| formula | system | theory | remark | stable charge state with the Fermi level at the VBM of monoclinic HfO$_2$ [e] | stable charge with the Fermi level at the CBM of monoclinic HfO$_2$ [e] |
|---|---|---|---|---|---|
| an O vacancy with added N near the interface of monoclinic HfO2(001) on amorphous SiO2 | 0.5 Å into the monoclinic HfO2 from interface 2 | HSE06 | one site in one model; shallow levels aren't counted | 2 | -1 |